DFT results

Compound	Symmetry	Case	Theory	Remark	Phonon frequency (below which 50% of the heat is carried) [THz]	Phonon mean free path (below which 50% of the heat is carried) [nm]
ZnInGaO4	No. 160	Gd_Zn center, single-mode RTA at T = 300 K, ordered approximant, net defect charge +1 e, 1×10²⁶ defects/m³, e-ph scattering omitted	r2SCAN + T-matrix and Boltzmann transport	this method missed its lab check on dopants that give free carriers; the defect's scattering is probably a little low; the real, disordered material conducts heat much less well	1.3	140
ZnO	-	As_i center, q = +3, defect density 1×10²⁰ cm⁻³, RTA at 300 K, without phonon-carrier scattering	r2SCAN + T-matrix and Boltzmann transport	this method missed its lab check on dopants that give free carriers; the defect's scattering is probably a little low; its structure depends on the supercell's size	1.8	72
4H-SiC	No. 186	Ru_Si center, polytype 4H, h-type Si site, defect charge +1, unpaired electrons: 1, carrier scattering omitted, 1E20 defects/cm3, temperature 300 K, relaxation-time approx.	r2SCAN + T-matrix and Boltzmann transport	this method missed its lab check on dopants that give free carriers; the defect's scattering is probably a little low; leaves out scattering by the defect's spin or reorientation; rough, as its electronic state depends on the k-points; sensitive to a small gap between the defect's levels	2.6	1300
β-Si3N4	-	vanadium substitutional on Si, q = +1, defect density 1×10²⁰ cm⁻³, RTA at 300 K, without phonon-carrier scattering	r2SCAN + T-matrix and Boltzmann transport	this method missed its lab check on dopants that give free carriers; the defect's scattering is probably a little low; this method makes the pure crystal's conductivity far too high	3.6	370